Bi4Si3O12 in I-43d, V substituting for Si, 1 in 6
functional: DFT-HSE06
energy of substitution: 1.23 eV

Ag₃AsS₄ in Pmn2₁, #31, Cu_{As}, 1/4 substitution
functional: r2SCAN+D3(BJ)
energy of substitution: 2.05 eV